formula  case  functional  remark  final-state energy relative to the isolated neutral site and gas-phase HF [eV]
a regular Al-O bond near the interface of Al2SiO5 on GaN(0001)  1.4 Å into the amorphous Al2SiO5 from interface 1, the Ga face, (0001), of GaN against Al2SiO5, total charge 0, reaction: among the atoms of Al-O + HF, a step that breaks O-H, O-Al, O-Al, Al-F, Al-O and Al-F and forms O-H, Al-O, Al-F and Al-O  HSE06  one path at one site in one model; an end point may not be fully relaxed; the path dips below its end; not checked against measurements  0.89